Computed values

Ga4PbO7 in C2/c; HSE06 hybrid DFT; theoretical least direct gap: 4.35 eV
dolomite-type MgSnB2O6; HSE06 hybrid DFT; theoretical least direct gap: 5.93 eV
Nb2Li8O9 in P-1; HSE06 hybrid DFT; theoretical least direct gap: 5.04 eV; theoretical band gap with spin-orbit coupling: 5.02 eV; density: 3.58 g/cm³; energy above competing phases: -12 meV/atom
GaCuSiSe4 in I-4; HSE06 hybrid DFT; theoretical least direct gap: 2.68 eV; theoretical band gap with spin-orbit coupling: 2.57 eV